Computed values

formula & space group & functional & result \\
\hline
RbSrRuO3 & C2/m & HSE06 hybrid DFT & calculated minimum direct band gap 2.28 eV \\
Ca$_2$MgO$_3$ & Immm, #71 & HSE06 hybrid DFT & calculated minimum direct band gap 5.85 eV; calculated fundamental gap including spin–orbit effects 5.84 eV \\
C$_3$H$_5$NS$_2$ & P$\bar{1}$, #2 & HSE06 hybrid DFT & calculated minimum direct band gap 3.83 eV; calculated fundamental gap including spin–orbit effects 3.83 eV \\
Li$_2$SrPH & Cmcm, #63 & r2SCAN meta-GGA & calculated minimum direct band gap 2.08 eV \\
calcium metaborate & P6$_3$, #173 & r2SCAN meta-GGA & calculated minimum direct band gap 6.53 eV \\
Tl$_3$GeTe$_3$ & P$\bar{1}$, #2 & HSE06 hybrid DFT & calculated minimum direct band gap 1.06 eV; calculated fundamental gap including spin–orbit effects 0.90 eV; calculated spin-orbit-corrected direct band-gap energy 0.93 eV \\
Na$_8$GeSi$_6$O$_{18}$ & R$\bar{3}$m, #166 & HSE06 hybrid DFT & calculated minimum direct band gap 6.29 eV; calculated fundamental gap including spin–orbit effects 6.18 eV \\
PdV$_2$O$_6$ & C2/m, #12 & HSE06 hybrid DFT & calculated minimum direct band gap 1.78 eV; calculated fundamental gap including spin–orbit effects 1.59 eV \\
magnesium ultraphosphate & Cmce, #64 & HSE06 hybrid DFT & calculated minimum direct band gap 7.31 eV; calculated fundamental gap including spin–orbit effects 7.31 eV \\
Ag3NbF8 & C222 & HSE06 hybrid DFT & calculated minimum direct band gap 3.05 eV; calculated fundamental gap including spin–orbit effects 2.95 eV \\
CuAlF$_6$ & R$\bar{3}$, #148 & HSE06 hybrid DFT & calculated minimum direct band gap 3.85 eV \\
Rb$_2$KCdH$_5$ & I4/mcm, #140 & HSE06 hybrid DFT & calculated minimum direct band gap 4.18 eV; calculated fundamental gap including spin–orbit effects 4.18 eV \\
Ba$_3$Sb$_2$O$_6$ & C2/m, #12 & HSE06 hybrid DFT & calculated minimum direct band gap 2.04 eV; calculated fundamental gap including spin–orbit effects 2.04 eV; calculated spin-orbit-corrected direct band-gap energy 2.04 eV \\
CuZnRuO4 & Imma & HSE06 hybrid DFT & calculated minimum direct band gap 1.36 eV \\
lithium barium phosphate & P6$_3$, #173 & HSE06 hybrid DFT & calculated minimum direct band gap 6.63 eV; calculated fundamental gap including spin–orbit effects 6.47 eV \\
AlTeI & C2/m, #12 & r2SCAN+rVV10 & calculated minimum direct band gap 2.04 eV; calculated fundamental gap including spin–orbit effects 1.76 eV \\